Calculated properties

Cd2N2Se3S3 [P1, No. 1] was studied in optB88-vdW (remark: doubtful: it includes the strain energy of another functional's geometry), where its energy of mixing from CdNSe3 and CdNS3 in the R-3 structure equals -4.215 meV/atom.